DFT results

| formula | space group | method | result |
|---|---|---|---|
| Y2CF2 | P-3m1 | r2SCAN with spin–orbit coupling | valence-band spin splitting 0.00 meV; valence-band spin-splitting strength αv 0.00 eV Å; spin splitting of the conduction band 0.00 meV; coefficient α of the linear-in-k spin splitting in the conduction band 0.00 eV Å |
| C12H11CuIN3S2 | P-1 | r2SCAN with spin–orbit coupling | valence-band spin splitting 0.00 meV; valence-band spin-splitting strength αv 0.00 eV Å; spin splitting of the conduction band 0.00 meV; coefficient α of the linear-in-k spin splitting in the conduction band 0.00 eV Å |
| C3H6BiN9O | P21/c | r2SCAN with spin–orbit coupling | valence-band spin splitting 0.00 meV; valence-band spin-splitting strength αv 0.00 eV Å; spin splitting of the conduction band 0.00 meV; coefficient α of the linear-in-k spin splitting in the conduction band 0.00 eV Å |
| Tl2In3I5 | C2/m | r2SCAN with spin–orbit coupling | valence-band spin splitting 0.00 meV; valence-band spin-splitting strength αv 0.00 eV Å; spin splitting of the conduction band 0.00 meV; coefficient α of the linear-in-k spin splitting in the conduction band 0.00 eV Å |
| F3InMg | Pm-3m | r2SCAN with spin–orbit coupling | valence-band spin splitting 0.00 meV; valence-band spin-splitting strength αv 0.00 eV Å; spin splitting of the conduction band 0.00 meV; coefficient α of the linear-in-k spin splitting in the conduction band 0.00 eV Å |
| CaN2Ti | P4/nmm | r2SCAN with spin–orbit coupling | valence-band spin splitting 0.00 meV; valence-band spin-splitting strength αv 0.00 eV Å; spin splitting of the conduction band 0.00 meV; coefficient α of the linear-in-k spin splitting in the conduction band 0.00 eV Å |
| C9H8O4S | P-1 | r2SCAN with spin–orbit coupling | valence-band spin splitting 0.00 meV; valence-band spin-splitting strength αv 0.00 eV Å; spin splitting of the conduction band 0.00 meV; coefficient α of the linear-in-k spin splitting in the conduction band 0.00 eV Å |
| Sb2OS2 | Cmc21 | r2SCAN with spin–orbit coupling | valence-band spin splitting 0.00 meV; spin splitting of the conduction band 10 meV; coefficient α of the linear-in-k spin splitting in the conduction band 0.64 eV Å |
| Tl6Si2O7 | P-3 | r2SCAN with spin–orbit coupling | valence-band spin splitting 0.00 meV; valence-band spin-splitting strength αv 0.00 eV Å; spin splitting of the conduction band 0.00 meV; coefficient α of the linear-in-k spin splitting in the conduction band 0.00 eV Å |
| Br10Cd3Rb4 | I4/mmm | r2SCAN with spin–orbit coupling | valence-band spin splitting 0.00 meV; valence-band spin-splitting strength αv 0.00 eV Å; spin splitting of the conduction band 0.00 meV; coefficient α of the linear-in-k spin splitting in the conduction band 0.00 eV Å |
| Br5Ca2Rb | Immm | r2SCAN with spin–orbit coupling | valence-band spin splitting 0.00 meV; valence-band spin-splitting strength αv 0.00 eV Å; spin splitting of the conduction band 0.00 meV; coefficient α of the linear-in-k spin splitting in the conduction band 0.00 eV Å |
| CuP3Sr2Zn2 | P63/mmc | r2SCAN with spin–orbit coupling | valence-band spin splitting 0.00 meV; valence-band spin-splitting strength αv 0.00 eV Å; spin splitting of the conduction band 0.00 meV; coefficient α of the linear-in-k spin splitting in the conduction band 0.00 eV Å |
| O9Ta3Y | P21/m | r2SCAN with spin–orbit coupling | valence-band spin splitting 0.00 meV; valence-band spin-splitting strength αv 0.00 eV Å; spin splitting of the conduction band 0.00 meV; coefficient α of the linear-in-k spin splitting in the conduction band 0.00 eV Å |
| ordered Cs0.5Rb0.25K0.25I | P2/m | r2SCAN with spin–orbit coupling | valence-band spin splitting 0.00 meV; valence-band spin-splitting strength αv 0.00 eV Å; spin splitting of the conduction band 0.00 meV; coefficient α of the linear-in-k spin splitting in the conduction band 0.00 eV Å |
| C15H12N2O6 | P-1 | r2SCAN with spin–orbit coupling | valence-band spin splitting 0.00 meV; valence-band spin-splitting strength αv 0.00 eV Å; spin splitting of the conduction band 0.00 meV; coefficient α of the linear-in-k spin splitting in the conduction band 0.00 eV Å |
| C4H16Cl6N2Ti | Pnnm | r2SCAN with spin–orbit coupling | valence-band spin splitting 0.00 meV; valence-band spin-splitting strength αv 0.00 eV Å; spin splitting of the conduction band 0.00 meV; coefficient α of the linear-in-k spin splitting in the conduction band 0.00 eV Å |